Simulation summary

PBEsol predicts that tetragonal Hf2VGe2 in P4/mbm, No. 127 has a density of states N(E) averaged over approximately EF ± 0.4 eV of 0.624 states/eV per atom, a Voigt–Reuss–Hill shear modulus of 99.21 GPa, an E_Hill of 246.2 GPa, an elastic stiffness coefficient c11 of 268.7 GPa, an elastic stiffness coefficient c12 of 109.4 GPa and an elastic stiffness coefficient c13 of 106.0 GPa.
TASK gives a sheet of GaSBr in Pmn21 (3 layers) an IP of 7.1 eV.
r²SCAN gives monoclinic CsTlF2(001) surface in C2/m, No. 12 (16.2 Å film) a CBM depth below vacuum of 1.6 eV.
PBE0@PBE gives a 2D sheet of 2H-tungsten(IV) telluride (2 layers) an IP of 5.2 eV.
MACE-MPA-0 (machine-learned potential) gives BaAg2SnTeS2Se in P1 a heat of formation of -0.7 eV atom⁻¹.
Measurements on Al2S3 (P61) find a band gap of 4.1 eV. PBEsol gives monoclinic Al2S3 (aluminium sulphide) in C2/m, No. 12 a calculated largest energy gap near the Fermi level of 1.612 eV and a calculated E_LUMO − E_HOMO of 1.612 eV.
HSE06+D3 gives rhombohedral Na2HfI6 in R-3, No. 148 a calculated band-gap energy of 3.2 eV.
SCAN gives cubic Cs2SiH6 in Fm-3m, No. 225 an average electron effective mass of 0.44 m_0.
HSE06 gives the (10-10) surface of Hf3IrAl3Si2 in P-62m (11.3 Å film) a calculated band-gap energy of 0.0 eV.
PBEsol gives tetragonal HfZrTi2O8 in I-4, No. 82 an average electron effective mass of 4.95 m_0.
HSE06 gives trigonal Hf2VCN2(11-20) surface in P3m1, No. 156 (9.4 Å film) (remark: doubtful: it includes the strain energy of another functional's geometry) a surface energy per unit area of 2.8 J/m².
HSE06 gives rhombohedral Pd3Te8 in R-3, No. 148 a density of states N(E) averaged over approximately EF ± 0.4 eV of 0.413 states/eV per atom.